HSE06-D3//r2SCAN+rVV10 run on CH2 adsorbate on the (101) surface of α-cristobalite SiO2 with a single silanol coverage of 4.9 per nm², coverage 0.61 per nm², reacted: CH3 (with H from the surface, on O) (remark: the same calculation in r2SCAN+rVV10 missed its lab check; other products may be lower) finished: reactive adsorption energy from the gas (negative if exothermic) = -3.96 eV